Calculated properties

Co₂Ga in I4/mmm, no. 139 by DFT-r2SCAN → resistivity times mean free path along worst axis 10.0 ×10⁻¹⁶ Ω m², spin polarisation of current 78 %
Ta₂Cr₄Ge₃C₃ in C2/c, no. 15 by DFT-r2SCAN → resistivity times mean free path along worst axis 32.1 ×10⁻¹⁶ Ω m²
Y₂TiIr₃ in P6₃/mmc, no. 194 by DFT-r2SCAN → resistivity times mean free path along worst axis 42.1 ×10⁻¹⁶ Ω m²
Ba₂Sn₂As₂P in C2/m, no. 12 by r²SCAN+rVV10 → resistivity times mean free path along worst axis 192 ×10⁻¹⁶ Ω m²
Mo₄Mn₃ in P6/mmm, no. 191 by DFT-r2SCAN → resistivity times mean free path along worst axis 29.4 ×10⁻¹⁶ Ω m²
Ga₃Bi in P4mm, no. 99 by DFT-r2SCAN → resistivity times mean free path along worst axis 14.1 ×10⁻¹⁶ Ω m²
RhIrPdPt in R3m, no. 160 by DFT-r2SCAN → resistivity times mean free path along worst axis 9.43 ×10⁻¹⁶ Ω m²
V₄Mn₃Ga in Pmmm, no. 47 by DFT-r2SCAN → resistivity times mean free path along worst axis 19.7 ×10⁻¹⁶ Ω m², spin polarisation of current -55 %
Y₂Zn₃Ga in Pmm2, no. 25 by DFT-r2SCAN → resistivity times mean free path along worst axis 19.7 ×10⁻¹⁶ Ω m²
LaY2Mg3Rh2Pt in Amm2 by DFT-r2SCAN → resistivity times mean free path along worst axis 31.8 ×10⁻¹⁶ Ω m²
Ti₅Mn₄Al in P4/mmm, no. 123 by DFT-r2SCAN → resistivity times mean free path along worst axis 40.5 ×10⁻¹⁶ Ω m², spin polarisation of current -16 %
Mg₄TiPd₅ in P4/mmm, no. 123 by DFT-r2SCAN → resistivity times mean free path along worst axis 15.4 ×10⁻¹⁶ Ω m²
SrRh₂Al₂ in P4/nmm, no. 129 by DFT-r2SCAN → resistivity times mean free path along worst axis 47.6 ×10⁻¹⁶ Ω m²
Sn₃S₄ in R3̄m, no. 166 by r²SCAN+rVV10 → resistivity times mean free path along worst axis 90.5 ×10⁻¹⁶ Ω m²
Ag₄Ga₃ in R3̄, no. 148 by DFT-r2SCAN → resistivity times mean free path along worst axis 17.2 ×10⁻¹⁶ Ω m²
FeNi₂ in Pnma, no. 62 by DFT-r2SCAN → resistivity times mean free path along worst axis 12.8 ×10⁻¹⁶ Ω m², spin polarisation of current 83 %
Au₂Zn₂Sn in I4/mmm, no. 139 by DFT-r2SCAN → resistivity times mean free path along worst axis 19.4 ×10⁻¹⁶ Ω m²
LaZn₂Al₂ in P4/nmm, no. 129 by DFT-r2SCAN → resistivity times mean free path along worst axis 21.4 ×10⁻¹⁶ Ω m²
Sr₂PtAg in Amm2, no. 38 by DFT-r2SCAN → resistivity times mean free path along worst axis 34.1 ×10⁻¹⁶ Ω m²
InTi5S8 in C2/m by DFT-r2SCAN → resistivity times mean free path along worst axis 121 ×10⁻¹⁶ Ω m²
RuPt4 in R-3m by DFT-r2SCAN → resistivity times mean free path along worst axis 8.33 ×10⁻¹⁶ Ω m²
La₂IrPd₃Ge₄ in P4̄m2, no. 115 by DFT-r2SCAN → resistivity times mean free path along worst axis 92.4 ×10⁻¹⁶ Ω m²
Ni₄Cu₂Si₇ in C2/m, no. 12 by DFT-r2SCAN → resistivity times mean free path along worst axis 57.7 ×10⁻¹⁶ Ω m²
Ta₅Nb₅Mo₂ in C2/m, no. 12 by DFT-r2SCAN → resistivity times mean free path along worst axis 7.14 ×10⁻¹⁶ Ω m²